When Mg incorporated on the Si sublattice complexed with an interstitial H atom (Mg_Si–H_i) in alpha-quartz O2Si (P3221) is calculated with HSE06 hybrid DFT (remark: the host may rearrange around Mg_Si–H_i(+2); the host may rearrange around Mg_Si(+1); a lower state of Mg_Si(+1) may be missing), the complex binding energy for (Mg_Si–H_i) (q = +2) formed from Mg_Si (q = +1) + H_i (q = +1) (isolated defects minus complex) is 1.07 eV.
When Sr incorporated on the Zr sublattice complexed with Ti incorporated on the Zr sublattice (Sr_Zr–Ti_Zr) in monoclinic O2Zr is calculated with HSE06 hybrid DFT (remark: the host may rearrange around Sr_Zr–Ti_Zr(0); the host may rearrange around Sr_Zr(0)), the complex binding energy for (Sr_Zr–Ti_Zr) (q = 0) formed from Sr_Zr (q = 0) + Ti_Zr (q = 0) (isolated defects minus complex) is 0.85 eV.
We ran HSE06 hybrid DFT on Si incorporated on the Al sublattice complexed with Si incorporated on the Al sublattice (Si_Al–Si_Al) in α-Al2O3 and found that its complex binding energy for Fermi energy at the valence band edge (isolated defects minus complex) is -0.44 eV, its complex binding energy for Fermi energy at mid-gap (isolated defects minus complex) is -0.44 eV and its complex binding energy for neutral defects (isolated defects minus complex) is 2.02 eV.
When interstitial O next to interstitial O in cubic Y2O3 (Ia-3) is calculated with HSE06 hybrid DFT, the complex binding energy for (O_i–O_i) (q = +2) formed from O_i (q = +1) + O_i (q = +1) (isolated defects minus complex) is -0.21 eV, the complex binding energy for (O_i–O_i) (q = +1) formed from O_i (q = 0) + O_i (q = +1) (isolated defects minus complex) is 0.19 eV, the complex binding energy for (O_i–O_i) (q = 0) formed from O_i (q = 0) + O_i (q = 0) (isolated defects minus complex) is 0.09 eV and the complex binding energy for (O_i–O_i) (q = -2) formed from O_i (q = -2) + O_i (q = 0) (isolated defects minus complex) is 0.35 eV.
We ran HSE06 hybrid DFT on Te on P's site next to interstitial H in zinc-blende GaP (F-43m) and found that its complex binding energy for (Te_P–H_i) (q = 0) formed from Te_P (q = +1) + H_i (q = -1) (isolated defects minus complex) is 0.90 eV.
When Bi at a substitutional site complexed with P at a substitutional site (Bi_Ge–P_Ge) in Ge is calculated with HSE06 hybrid DFT, the complex binding energy for (Bi_Ge–P_Ge) (q = +2) formed from Bi_Ge (q = +1) + P_Ge (q = +1) (isolated defects minus complex) is -0.35 eV and the complex binding energy for (Bi_Ge–P_Ge) (q = 0) formed from Bi_Ge (q = +1) + P_Ge (q = +1) + 2 e⁻ (isolated defects minus complex) is 0.60 eV.
When Ta incorporated on the Hf sublattice complexed with a vacant O site (Ta_Hf–Va_O) in HfO4Zr (Pc) (ordered alloy) is calculated with PBE0 (remark: some electrons of Ta_Hf(-3) may be the host's own), the complex binding energy for (Ta_Hf–Va_O) (q = -3) formed from Ta_Hf (q = -3) + Va_O (q = 0) (isolated defects minus complex) is 1.24 eV.
When Lu on Hf's site next to Sc on Hf's site in monoclinic HfO2 (P21/c) is calculated with HSE06 hybrid DFT, the complex binding energy for (Lu_Hf–Sc_Hf) (q = 0) formed from Lu_Hf (q = 0) + Sc_Hf (q = 0) (isolated defects minus complex) is 0.68 eV and the complex binding energy for (Lu_Hf–Sc_Hf) (q = -2) formed from Lu_Hf (q = -1) + Sc_Hf (q = -1) (isolated defects minus complex) is -0.17 eV.
We ran HSE06 hybrid DFT on N incorporated on the O sublattice complexed with Sn incorporated on the Ga sublattice (N_O–Sn_Ga) in monoclinic Ga2O3 and found that its complex binding energy for (N_O–Sn_Ga) (q = +2) formed from N_O (q = +1) + Sn_Ga (q = +1) (isolated defects minus complex) is -0.48 eV, its complex binding energy for (N_O–Sn_Ga) (q = +1) formed from N_O (q = 0) + Sn_Ga (q = +1) (isolated defects minus complex) is -0.02 eV and its complex binding energy for (N_O–Sn_Ga) (q = 0) formed from N_O (q = -1) + Sn_Ga (q = +1) (isolated defects minus complex) is 0.75 eV.
We ran HSE06 hybrid DFT on Al on Ga's site next to O on N's site in wurtzite GaN (P63mc) and found that its complex binding energy for (Al_Ga–O_N) (q = +1) formed from Al_Ga (q = 0) + O_N (q = +1) (isolated defects minus complex) is 0.07 eV.
When a B-on-N antisite defect complexed with a vacant N site (B_N–Va_N) in h-BN is calculated with HSE06 hybrid DFT, the complex binding energy for Fermi energy at mid-gap (isolated defects minus complex) is 1.44 eV and the complex binding energy for neutral defects (isolated defects minus complex) is 2.02 eV.
When F incorporated on the C sublattice complexed with N incorporated on the C sublattice (F_C–N_C) in 4H-CSi is calculated with HSE06 hybrid DFT, the complex binding energy for (F_C–N_C) (q = +2) formed from F_C (q = +1) + N_C (q = +1) (isolated defects minus complex) is -0.26 eV, the complex binding energy for (F_C–N_C) (q = 0) formed from F_C (q = -1) + N_C (q = +1) (isolated defects minus complex) is 1.22 eV and the complex binding energy for (F_C–N_C) (q = -1) formed from F_C (q = -1) + N_C (q = +1) + e⁻ (isolated defects minus complex) is 1.34 eV.
When B on Si's site next to a vacancy of N in Si2N2O (Cmc21) is calculated with HSE06 hybrid DFT (remark: B_Si–v_N(+2) can rearrange into a lower defect; B_Si–v_N can rearrange into a lower defect; v_N can rearrange into a lower defect), the complex binding energy for (B_Si–Va_N) (q = +2) formed from B_Si (q = +1) + Va_N (q = +1) (isolated defects minus complex) is 3.73 eV.
When Si incorporated on the In sublattice complexed with a vacant As site (Si_In–Va_As) in CuAu-I ordered As2GaIn (P-4m2) (ordered alloy) is calculated with r2SCAN meta-GGA, the complex binding energy for (Si_In–Va_As) (q = +2) formed from Si_In (q = +1) + Va_As (q = +1) (isolated defects minus complex) is -0.70 eV.
We ran HSE06 hybrid DFT on Hf on Al's site next to Y on Al's site in wurtzite AlN (P63mc) and found that its complex binding energy for Fermi energy at the valence band edge (isolated defects minus complex) is -0.11 eV, its complex binding energy for Fermi energy at mid-gap (isolated defects minus complex) is 0.00 eV, its complex binding energy for Fermi energy at the conduction band edge (isolated defects minus complex) is 0.69 eV and its complex binding energy for neutral defects (isolated defects minus complex) is 0.41 eV.
When B on Si's site next to interstitial O in diamond cubic Si (Fd-3m) is calculated with r2SCAN meta-GGA, the complex binding energy for (B_Si–O_i) (q = -1) formed from B_Si (q = -1) + O_i (q = 0) (isolated defects minus complex) is 0.24 eV.
When Mg on Si's site next to interstitial H in beta-Si3N4 (P63/m) is calculated with HSE06 hybrid DFT, the complex binding energy for Fermi energy at the valence band edge (isolated defects minus complex) is 0.63 eV, the complex binding energy for Fermi energy at mid-gap (isolated defects minus complex) is 1.88 eV, the complex binding energy for Fermi energy at the conduction band edge (isolated defects minus complex) is -0.81 eV and the complex binding energy for neutral defects (isolated defects minus complex) is 4.59 eV.
We ran HSE06 hybrid DFT on a Ga-on-Zn antisite defect complexed with an interstitial H atom (Ga_Zn–H_i) in GaInO4Zn (P2/m) (ordered alloy) and found that its complex binding energy for Fermi energy at the valence band edge (isolated defects minus complex) is -0.48 eV, its complex binding energy for Fermi energy at mid-gap (isolated defects minus complex) is -0.48 eV, its complex binding energy for Fermi energy at the conduction band edge (isolated defects minus complex) is -0.48 eV and its complex binding energy for neutral defects (isolated defects minus complex) is -0.48 eV.
We ran HSE06 hybrid DFT on C incorporated on the Si sublattice complexed with an interstitial H atom (C_Si–H_i) in zinc-blende GeSi (ordered alloy) (remark: C_Si–H_i(-1) can rearrange into a lower defect; C_Si–H_i can rearrange into a lower defect; C_Si(0) can rearrange into a lower defect) and found that its complex binding energy for Fermi energy at the conduction band edge (isolated defects minus complex) is 0.82 eV.
We ran HSE06 hybrid DFT on Ag incorporated on the Cd sublattice complexed with As incorporated on the Te sublattice (Ag_Cd–As_Te) in CdTe (remark: the host may rearrange around Ag_Cd–As_Te(0)) and found that its complex binding energy for neutral defects (isolated defects minus complex) is 0.64 eV.
We ran r2SCAN meta-GGA on F on O's site next to Na on Sn's site in alpha-SnO (P4/nmm) and found that its complex binding energy for (F_O–Na_Sn) (q = 0) formed from F_O (q = +1) + Na_Sn (q = -1) (isolated defects minus complex) is 0.55 eV.
We ran r2SCAN meta-GGA on Si incorporated on the Sb sublattice complexed with Te incorporated on the Sb sublattice (Si_Sb–Te_Sb) in GaSb and found that its complex binding energy for (Si_Sb–Te_Sb) (q = 0) formed from Si_Sb (q = -1) + Te_Sb (q = +1) (isolated defects minus complex) is 0.22 eV.
When Y incorporated on the Zr sublattice complexed with a vacant O site (Y_Zr–Va_O) in O4SiZr (I41/amd) is calculated with r2SCAN meta-GGA, the complex binding energy for (Y_Zr–Va_O) (q = +1) formed from Y_Zr (q = -1) + Va_O (q = +2) (isolated defects minus complex) is 0.89 eV and the complex binding energy for (Y_Zr–Va_O) (q = -1) formed from Y_Zr (q = -1) + Va_O (q = 0) (isolated defects minus complex) is 0.27 eV.
We ran r2SCAN meta-GGA on Ge at a substitutional site complexed with Ge at a substitutional site (Ge_C–Ge_C) in C (Fd-3m) and found that its complex binding energy for (Ge_C–Ge_C) (q = 0) formed from Ge_C (q = 0) + Ge_C (q = 0) (isolated defects minus complex) is -2.74 eV.